Sr2AuGe3 in Fmmm, V_Ge^0 (site 2 of 2), vs. pure elements, 24 atoms/cell by PET-OMat-S (machine-learned potential) → defect formation energy 1.21 eV